Calculated properties

r2SCAN+rVV10 run on Mg4CdTe5 (I-4), neutral Te vacancy finished: change of the net moment by a vacancy = 0.00 μB
r2SCAN+rVV10 run on Ag₂InBS₄ (I-4), (100) facet finished: surface energy = 0.9 J/m2
r2SCAN meta-GGA run on Co₄Al₃Sn (R-3m) finished: density = 7.30 g/cm³, energy above competing phases = 89 meV/atom, cohesive energy = 4.43 eV/atom, states at Fermi level = 0.24 per eV per atom
r2SCAN, harmonic run on InAl₂N₃ (Cmc2₁) finished: lowest optical phonon at Γ (negative if imaginary) by r2SCAN = 132 cm⁻¹, highest phonon at Γ without the LO shift by r2SCAN = 724 cm⁻¹, lowest phonon among the waves that double the cell (negative if imaginary) by r2SCAN = 100 cm⁻¹, most imaginary phonon (negative, or 0 if there is none) by r2SCAN = 0 cm⁻¹, top of the phonon spectrum by r2SCAN = 845 cm⁻¹, mean phonon frequency by r2SCAN = 463 cm⁻¹
r2SCAN meta-GGA run on Ir₃Si₂ (P-3m1), Sᵢ finished: change of the cell's net moment with one S atom added = 0.00 μB
HSE06 hybrid DFT run on beta-SrNH finished: calculated least direct gap = 3.10 eV
r2SCAN meta-GGA run on CdVO₃ (Pnma) finished: shear modulus = 34 GPa, Young's modulus = 92 GPa
G₀W₀@r2SCAN run on RaSr₃Ti₄O₁₂ (I4mm) finished: calculated band gap by G0W0 = 3.61 eV
r2SCAN meta-GGA run on ilmenite-type ZnSnO₃ finished: formation energy = -1.7 eV/atom
r2SCAN meta-GGA run on Hf₂MoSi₂ (P4/mbm), (201) facet finished: surface energy = 2.3 J/m2
r2SCAN meta-GGA run on SrBi₂O(BO₃)₂ (P6₃/m) finished: magnetic moment = 0.0 μB/atom
r2SCAN meta-GGA run on AuSi₇O₁₆ (C2) finished: density = 3.09 g/cm³, energy above competing phases = 99 meV/atom, cohesive energy = 5.96 eV/atom
HSEsol run on Cs2HgGeTe4 (I-42m) finished: calculated least direct gap = 1.65 eV, density = 5.82 g/cm³, energy above competing phases = 6 meV/atom
HSE06 hybrid DFT run on sulvanite Cu3NbTe4 (P-43m) finished: calculated least direct gap = 2.03 eV
G0W0 with the Wannier-Mott model (from r2SCAN) run on SrMg₂N₂ (P-3m1) (remark: with the binding by the Wannier-Mott model) finished: calculated optical gap by G0W0 and the Bethe-Salpeter equation = 3.33 eV, energy of the lowest direct exciton by G0W0 and the Bethe-Salpeter equation = 3.33 eV
the RPA on parting layers (on PBEsol's orbitals, with r2SCAN+rVV10's spacing and relaxation) run on ZrSn2F8 (C2/m) finished: exfoliation energy by the RPA = 9.1 meV/Å²
r2SCAN's bands with HSE06's correction to the gap (with spin-orbit coupling) run on orthorhombic ZnSnN₂ (Pna2₁), temperature: 300, doping: 20 finished: calculated band gap with spin-orbit coupling, negative for an overlap = 1.34 eV
r2SCAN meta-GGA run on ScMg₂Ni (I4/mmm), (001) facet (remark: on the ScMg side of (001), next to Mg and Sc) finished: energy of H2's fragments side by side in r2SCAN = -1.05 eV
r2SCAN meta-GGA run on MnAl₄ (I4/m), (121) facet finished: work function = 4.2 eV
DFT (PBEsol) run on Hf₃OsCu₂ (P-3m1), (10-13) facet finished: surface energy = 2.1 J/m2
r2SCAN meta-GGA run on HfPtAl (P-62c) finished: magnetic moment = 0.0 μB/atom
HSE06 hybrid DFT run on CdAlBiTe (R3m) finished: calculated least direct gap = 0.58 eV, calculated band gap with spin-orbit coupling = 0.00 eV, density = 5.90 g/cm³, energy above competing phases = 4 meV/atom
r2SCAN+rVV10 run on Cd₃ZnSe₄ (P-43m), V_Cd⁰ finished: change of the net moment by a vacancy = 0.00 μB
HSE06 hybrid DFT run on Ge₂SiSe₆ (C2/c) finished: calculated band gap = 2.0 eV
r2SCAN meta-GGA run on Ta₁₈GaGe₁₁ (C2), ISPIN = 1 finished: formation energy = -0.3 eV/atom
r2SCAN meta-GGA run on Mn₃CoSi (P2₁3) finished: density = 6.74 g/cm³, energy above competing phases = 41 meV/atom, cohesive energy = 4.09 eV/atom, states at Fermi level = 0.50 per eV per atom
r2SCAN meta-GGA run on Ta₂Mn (I4/mmm), (110) facet, ISPIN = 1 finished: surface energy = 3.0 J/m2
r2SCAN+rVV10 run on Ni₂SnTe₂ (P6₃/mmc) finished: volume = 21 Å³/atom
r2SCAN meta-GGA run on hexagonal TaSi₂, (0001) facet finished: surface energy = 2.5 J/m2
r2SCAN meta-GGA run on La2CuAl7 (I4/mmm), elements: metals finished: energy of the cheapest swap of two unlike atoms = -0.03 eV
r2SCAN+rVV10 run on Tl₄GeI₆ (P4/mnc), V_I⁰ finished: change of the net moment by a vacancy = 1 μB
r2SCAN meta-GGA run on Sr₃Pt₂Zn (Pnma) finished: volume = 28 Å³/atom